Simulation summary

We ran r2SCAN on orthorhombic La4P4SeS3 (Pmn2_1) and found that its ΔE_mix vs. Pnma LaPS and Pnma LaPSe is 3.767 meV per atom.
When trigonal Ir2Cu3Al3 (P3m1) is calculated with BEEF-vdW, the electronic density of states near the Fermi level (within about 0.2 eV) is 0.332 states/eV per atom.
When a P-on-Bi substitution in monoclinic BaLaNiBiO6 (Cm) (substituted fraction x = 1/4) is calculated with r²SCAN+rVV10, the total spin magnetic moment of the cell is 8 μ_B and the maximum atom-resolved spin moment is 1.653 μ_B.
When a neutral S monovacancy in triclinic Pd5S2 (P-1) (calculated in a cell of 28 atoms) is calculated with r2SCAN, the mean outward displacement of first-shell atoms from the defect site is -0.068 Å and the largest host-atom relaxation distance is 0.315 Å.
We ran r²SCAN+D3(BJ) on the (10-10) rhombohedral In3Se surface (R-3m) (film 4.5 angstroms in thickness) (remark: doubtful: it includes the strain energy of another functional's geometry) and found that its surface energy per unit area is 0.5 J m-2.
We ran PBEsol on neutral Rh on the La site in tetragonal LaRhSn5 (P4/mmm) (calculated in a cell of 28 atoms) and found that its electronic density of states near the Fermi level (within about 0.4 eV) is 0.465 states/eV per atom.
We ran MVS on a sheet of TaMoS3Se (Cm) (3 layers) and found that its electronic density of states near the Fermi level (within about 0.2 eV) is 0.452 states/eV per atom.
When AgPdAl3 (P3m1) is calculated with r2SCAN, the crystallographic density Dx is 5.870 g/cm^3, the mean nearest-neighbour distance is 2.529 Å, the mean separation ⟨d⟩ between silver and its 11 closest neighbors is 2.765 Å and the mean separation ⟨d⟩ between palladium and its 11 closest neighbors is 2.709 Å.
When cubic Y6Lu2O (Fm-3m) is calculated with PBEsol, the average volume per atom is 27 Å³ per atom.
We ran HSE06+D3(BJ) on triclinic Se2F (P1) and found that its computed largest gap near EF is 1.884 eV and its computed HOMO-LUMO gap is 1.884 eV.
We ran r2SCAN on a neutral Zn-on-Ag antisite (next to 12 Ag, 1 Ca and 1 Zn) in CaAg11Zn (P-1) (26-atom cell, from the pure elements) and found that its formation energy is 0.1 eV.
We ran vdW-DF-C09 on a neutral W monovacancy (site 1 of 3) in trigonal VWN2 (P3m1) (calculated in a cell of 48 atoms) and found that its electronic density of states near the Fermi level (within about 0.4 eV) is 0.390 states/eV per atom.
When a C-on-P substitution (site 4 of 8) in monoclinic Ta3Nb5P8 (Cm) (substituted fraction x = 1/16) is calculated with r²SCAN+SOC, the electronic density of states near the Fermi level (within about 0.4 eV) is 0.297 states/eV per atom.
When tetragonal Cu2ICl (P-4m2) is calculated with r²SCAN+D4, the average volume per atom is 23 Å³ per atom.
When the (100) tetragonal Ni3Fe surface (P4/nmm) (film 3.7 angstroms in thickness) is calculated with r2SCAN, the electronic density of states near the Fermi level (within about 0.2 eV) is 0.830 states/eV per atom, the degree of spin polarisation around EF is -65.02 % and the maximum atom-resolved spin moment is 3.072 μ_B.
We ran rVV10 on a neutral S monovacancy (site 5 of 9) in rhombohedral Ta2W3S9Se (R3m) (45-atom cell, chemical potentials of the pure elements) and found that its formation energy is 3.0 eV.
When tetragonal La4InTe3 (I4/mmm) is calculated with BLYP, the electronic density of states near the Fermi level (within about 0.2 eV) is 0.462 states/eV per atom.
We ran PBEsol on tetragonal YScAs (P4/nmm) and found that its average volume per atom is 21 Å³ per atom.
We ran PET-MAD-S 1.6 (machine-learned potential) on Ga substituting for Zn in VIr2Zn (P4/mmm) (1 in 8) and found that its energy of substitution is -0.4 eV.
We ran r2SCAN on a Nb-on-Zr substitution (4-fold site) in tetragonal Zr5Ni4Al (P4/m) (substituted fraction x = 1/15) and found that its energy of substitution is 0.6 eV.
When the (11-20) rhombohedral MgHg2ZnTe4 surface (R3m) (film 11.3 angstroms in thickness) is calculated with HSE06, the CBM depth below vacuum is 3.9 eV.
When neutral Sb on the As site (site 1 of 4) in rhombohedral Ga2Al5As4Sb3 (R3m) (calculated in a cell of 42 atoms) is calculated with HSE12, the computed largest gap near EF is 1.123 eV and the computed HOMO-LUMO gap is 1.123 eV.
We ran N12 on the (010) surface of MgCd2Se3 (Imm2) (6.4 Å film) and found that its IP is 5.7 eV.
We ran MACE-MPA-0 (machine-learned potential) on orthorhombic Ca2Zn2SO3 (Pmm2) (remark: doubtful: the cell and its end members may not have kept one structure) and found that its ΔE_mix vs. Pmmn CaZnO2 and Pmmn CaZnS2 is 135.1 meV per atom.
When tetragonal IrNi2Ge (P4/mmm) is calculated with HSE03, the electronic density of states near the Fermi level (within about 0.4 eV) is 0.520 states/eV per atom.
When a neutral B monovacancy (4-fold site) in tetragonal YTaCo4B4 (P4/mmm) (40-atom cell, chemical potentials of the pure elements) is calculated with MACE-MPA-0 (machine-learned potential), the formation energy is 2.0 eV.
When the (010) monoclinic Ba6NO3F2 surface (C2/m) (film 11.7 angstroms in thickness) is calculated with vdW-DF3-opt2, the work function φ is 2.5 eV.
We ran r2SCAN on the (100) tetragonal FePtNi2 surface (I-4m2) (film 3.6 angstroms in thickness) and found that its work function φ is 4.9 eV.
When neutral Hg on the In site in orthorhombic RbHg2InTe4 (I222) (calculated in a cell of 32 atoms) is calculated with DD-r²SCANH (remark: doubtful), the total spin magnetic moment of the cell is 1 μ_B.
When rhombohedral Ti3WRu4 (R-3m) is calculated with r²SCAN+SOC, the electronic density of states near the Fermi level (within about 0.2 eV) is 0.953 states/eV per atom.
We ran WC on a neutral Ag monovacancy (site 3 of 5) in trigonal PdAu3Ag5Sn3 (P3m1) (calculated in a cell of 48 atoms) and found that its electronic density of states near the Fermi level (within about 0.4 eV) is 0.345 states/eV per atom.
We ran r²SCAN+D4 on a neutral N monovacancy (site 2 of 4) in orthorhombic InAlN2 (Pmn2_1) (calculated in a cell of 32 atoms) and found that its maximum atom-resolved spin moment is 0.065 μ_B.